Simulation summary

formula & system & method & remark & shortest pseudocubic lattice parameter [Å] & middle pseudocubic lattice parameter [Å] & maximum pseudocubic lattice parameter [Å] \\
\hline
Hf0.5Zr0.5O2 + 6.25 at.% Si (cation basis), orthorhombic Pbca, antipolar & on a (111) polar-phase template at -1% epitaxial strain, in its own energetically favored orientation, one Hf15Zr15Si2O64 quasirandom configuration & r2SCAN & not checked against measurements & 5.006 & 5.053 & 5.218 \\
tetragonal (P42/nmc) Hf0.5Zr0.5O2 with Ca on 3.12% of the cation sites and compensating vacancies on 1.56% of the O sites & clamped to the polar phase's (001) plane at -3% biaxial strain, in its own lowest orientation, one quasi-random Zr16Hf15CaO63 cell & LDA & not checked against measurements & 4.851 & 5.043 & 5.146 \\
monoclinic (P21/c) ZrO2 with Y on 6.25% of the cation sites and Nb on 6.25% of the cation sites & clamped to the polar phase's (001) plane at -2% biaxial strain, in its own lowest orientation, one quasi-random Zr28Y2Nb2O64 cell & r2SCAN+rVV10 & not checked against measurements & 4.968 & 5.170 & 5.362 \\
Er:ZrO2 in the antipolar Pbca phase, 12.5 cation% Er, with compensating V_O on 3.12% of O sites & cell and ions relaxed to zero stress, single Zr28Er4O62 SQS cell & r2SCAN & not checked against measurements & 5.103 & 5.149 & 5.269 \\
polar Pca2₁ Hf0.5Zr0.5O2 containing Y on 6.25% of cation sites together with compensating O-site vacancies on 1.56% of O sites & on a (111) polar-phase template at -3% epitaxial strain, in its own energetically favored orientation, one Hf15Zr15Y2O63 quasirandom configuration & r2SCAN+rVV10 & not checked against measurements & 5.019 & 5.051 & 5.188 \\
m-Hf0.5Zr0.5O2 (P21/c) & on a (001) polar-phase template at +1% epitaxial strain, in its own energetically favored orientation, one Hf16Zr16O64 quasirandom configuration & PBEsol & not checked against measurements & 5.085 & 5.231 & 5.295 \\
tetragonal (P42/nmc) ZrO2 with Ca on 3.12% of the cation sites and Ta on 6.25% of the cation sites & stress-free, one quasi-random Zr29Ta2CaO64 cell & LDA & not checked against measurements & 5.040 & 5.040 & 5.101 \\
Sc:ZrO2 in the antipolar Pbca phase, 6.25 cation% Sc, with compensating V_O on 1.56% of O sites & on a (001) polar-phase template at -3% epitaxial strain, in its own energetically favored orientation, one Zr30Sc2O63 quasirandom configuration & PBEsol & not checked against measurements & 4.898 & 5.089 & 5.290 \\
monoclinic HfO2 (P21/c) with uncompensated O vacancies on 1.56% of O sites & epitaxially constrained to the polar phase's +2% biaxially strained (001) plane, in its own most stable orientation, Hf32O63 cell & PBEsol & not checked against measurements & 5.114 & 5.117 & 5.331 \\
tetragonal ZrO2 in P42/nmc with Y at 6.25% and Ge at 3.12% of the cation sites and O vacancies at 1.56% of the O sites for charge neutrality & cell and ions relaxed to zero stress, single Zr29Y2GeO63 SQS cell & r2SCAN & not checked against measurements & 5.110 & 5.110 & 5.192 \\
polar orthorhombic (Pca21) Hf0.5Zr0.5O2 with Sc on 6.25% of the cation sites and compensating vacancies on 1.56% of the O sites & clamped to the polar phase's (111) plane at +3% biaxial strain, in its own lowest orientation, one quasi-random Hf15Zr15Sc2O63 cell & LDA & not checked against measurements & 5.055 & 5.075 & 5.244 \\
Ba:ZrO2 in the antipolar Pbca phase, 3.12 cation% Ba, with compensating V_O on 1.56% of O sites & cell and ions relaxed to zero stress, single Zr31BaO63 SQS cell & r2SCAN & not checked against measurements & 5.050 & 5.132 & 5.294 \\